Simulation summary

Ca3AsClBr2 (P4/mmm); HSE06 hybrid DFT; a-axis length: 5.850 angstrom; unit-cell edge length c: 5.963 angstrom; ρ: 3.177 g/cm³; average nearest-neighbour interatomic distance: 2.925 angstrom
monoclinic Ge2ZrF8 (C2/m); r2SCAN+rVV10; a-axis length: 9.162 angstrom; lattice constant b: 7.249 angstrom; unit-cell edge length c: 5.061 angstrom; ρ: 3.960 g/cm³; average nearest-neighbour interatomic distance: 1.963 angstrom; conventional unit cell angle β: 104.3 degrees